DFT results

hexagonal BeSc2CO2 (P63mc), (10-10) surface by r2SCAN -> specific surface energy 1.4 J/m^2
cubic PbSi3C4 (P-43m), (110) surface by r2SCAN -> specific surface energy 1.9 J/m^2
cubic KWO3 (Pn-3), (110) surface by r2SCAN+rVV10 (remark: may be polar) -> specific surface energy 1.1 J/m^2
trigonal CuMg3AlTe5 (P3m1), (10-10) surface by r2SCAN+rVV10 (remark: may be polar) -> specific surface energy 0.5 J/m^2
tetragonal BiPaO4 (I41/amd), (111) surface by r2SCAN -> specific surface energy 0.7 J/m^2
monoclinic Be2InSi2N5 (C2), (101) surface, alternative termination by r2SCAN (remark: may be polar) -> specific surface energy 2.3 J/m^2
Sc3CO2 (Immm), (010) surface by r2SCAN -> specific surface energy 1.7 J/m^2
As4S5 (P21/m), (011) surface by r2SCAN+rVV10 -> specific surface energy 0.2 J/m^2
orthorhombic WAlSi (Fdd2), (010) surface by r2SCAN -> specific surface energy 2.2 J/m^2
orthorhombic CaB4O7 (Pmn21), (010) surface by r2SCAN -> specific surface energy 0.9 J/m^2
orthorhombic Al2SiSe (Pna21), (120) surface by r2SCAN -> specific surface energy 0.7 J/m^2
monoclinic Mg13Al2O16 (C2/m), (001) surface by r2SCAN -> specific surface energy 2.4 J/m^2
orthorhombic CaLu2Rh2GeSi2 (Cmcm), (041) surface by r2SCAN -> specific surface energy 1.4 J/m^2
monoclinic LiCe2AlV4O16 (C2/m), (001) surface by r2SCAN -> specific surface energy 0.3 J/m^2
cubic Pb2Y2O7 (Fd-3m), (110) surface by r2SCAN -> specific surface energy 1.4 J/m^2
tetragonal Li4SrO (P4/nmm), (110) surface by r2SCAN -> specific surface energy 0.5 J/m^2